Computed values

r2SCAN+rVV10 gives a Cr atom (bonded to 6 C, and to 3 Ru of the surface) of intact adsorbed Cr(CO)6 on O-precovered Ru(0001) (0.25 ML, hcp sites, 2×2) (coverage 0.99 × 10¹⁴ cm⁻²) (remark: at best metastable, as a reacted form is lower) a shortest bond length Cr-C of 1.90 Å, a longest bond length Cr-C of 1.97 Å, a bond length Cr-Ru (to the surface) of 2.73 Å and a height above the adsorbate-free surface's top heavy atom of 1.3 Å.